an O vacancy with added H and F near the interface of amorphous SiO2 on amorphous InGaZnO4, 0.3 Å into the amorphous SiO2 from interface 1
functional: DFT-HSE06
remark: one site in one model; shallow levels aren't counted
stable charge across the gap of amorphous InGaZnO4: 2 e